Calculated properties

Task: estimate the r²SCAN result for the Cr-Rh compound CrRh4 (I4/mmm).
Answer: Cr 3d projected DOS at the Fermi level (states/eV per Cr atom) 0.64 and Rh 4d projected DOS at the Fermi level (states/eV per Rh atom) 1.03

Q: What does r²SCAN give for the strontium rhodium tin antimonide Sr2Rh4SnSb3 (P-4m2)?
A: The Sr 4d projected DOS at the Fermi level (states/eV per Sr atom) is 0.43, the Rh 4d projected DOS at the Fermi level (states/eV per Rh atom) is 0.63, the Sn 5s projected DOS at the Fermi level (states/eV per Sn atom) is 0.038, the Sn 5p projected DOS at the Fermi level (states/eV per Sn atom) is 0.41, the Sb 5s projected DOS at the Fermi level (states/eV per Sb atom) is 0.034 and the Sb 5p projected DOS at the Fermi level (states/eV per Sb atom) is 0.41.